formula	system	functional	remark	highest occupied state of the slab's upper half relative to the vacuum level [eV]	LUMO level of the upper half of the slab relative to vacuum [eV]
Ge(100)-(2×1) with one OH and one H on each dimer, all OH on the same side of the dimer row, after replacing 2.3 OH per nm² by Cl	cell area 1.28 nm²	HSE06//r²SCAN+rVV10	r2SCAN+rVV10 missed its lab check on level shifts	-5.97	-4.20